Simulation summary

[optB88-vdW//rev-vdW-DF2] SiH2I coadsorbed with a pre-existing acetylacetonate adlayer (2.6 acac per nm²) on a Co/Si-terminated CoSi(100) slab, 1.56 nm² cell, acac: acetylacetonate (remark: the same calculation in rev-vdW-DF2 missed its lab check on clean surfaces): formation energy referenced to gas-phase SiH4, HI and H2 = -1.40 eV